Task: estimate the DFT-r2SCAN result for AlGa3Si2O10 [Pnn2].
Answer: effective mass of electrons 0.39 m₀

Q: What does DFT-PBEsol give for Be6TeO5 [P31m]?
A: The effective mass of electrons is 0.65 m₀.

Q: What does DFT (LDA) give for Sn₂ZrS₄Se₂ [P3m1, no. 156]?
A: The effective mass of electrons is 0.50 m₀.

Task: estimate the DFT (LDA) result for ordered Ca₂AsBr₀.₅I₀.₅ [R3̄m, no. 166].
Answer: effective mass of electrons 0.39 m₀

Task: estimate the DFT-PBEsol result for BePb3S4 [I-42m].
Answer: effective mass of electrons 0.89 m₀

Task: estimate the r2SCAN+SOC result for Mg3Be3Se4Te2 [P3m1].
Answer: effective mass of electrons 0.24 m₀

Q: What does MS0 give for As₄O₅ [P2₁/m, no. 11]?
A: The effective mass of electrons is 0.60 m₀.

Task: estimate the DFT (LDA) result for ordered Cd₀.₂Zn₀.₈S₀.₂Se₀.₈ [R3m, no. 160].
Answer: effective mass of electrons 0.08 m₀